[DFT-r2SCAN] Ca₃Zn₈Sn₃ (Immm, #71): density of states at the Fermi energy including spin-orbit interaction = 0.35 per eV per atom
[DFT-r2SCAN] Ba₂AuGe (P2₁/m, #11): density of states at the Fermi energy including spin-orbit interaction = 0.62 per eV per atom
[DFT-r2SCAN] Ba₃Au₈Zn₃ (C2/m, #12): density of states at the Fermi energy including spin-orbit interaction = 0.34 per eV per atom
[DFT-r2SCAN] WPt4 (I4/m): density of states at the Fermi energy including spin-orbit interaction = 0.80 per eV per atom, E_coh with spin-orbit coupling = 5.89 eV/atom
[r2SCAN+rVV10] K₅ZnO₂Te (P4/mmm, #123): density of states at the Fermi energy including spin-orbit interaction = 0.10 per eV per atom
[DFT-r2SCAN] CaAu2Zn6 (P4/mmm): density of states at the Fermi energy including spin-orbit interaction = 0.29 per eV per atom
[DFT-r2SCAN] Y₄AuCSb (Cmcm, #63): density of states at the Fermi energy including spin-orbit interaction = 0.30 per eV per atom
[DFT-r2SCAN] Pt₅ZnGa₂ (Cmmm, #65): density of states at the Fermi energy including spin-orbit interaction = 0.16 per eV per atom
[DFT-r2SCAN] Nb₄GeC₂Sb (P-6m2, #187): density of states at the Fermi energy including spin-orbit interaction = 0.55 per eV per atom
[DFT-r2SCAN] CoRu₃Ir₁₂ (P4/mmm, #123): density of states at the Fermi energy including spin-orbit interaction = 0.81 per eV per atom, E_coh with spin-orbit coupling = 6.26 eV/atom
[DFT-r2SCAN] SrPdAuIn₂ (P4/nmm, #129): density of states at the Fermi energy including spin-orbit interaction = 0.43 per eV per atom
[DFT-r2SCAN] HfZrCuZn (F-43m, #216): density of states at the Fermi energy including spin-orbit interaction = 0.81 per eV per atom, E_coh with spin-orbit coupling = 4.41 eV/atom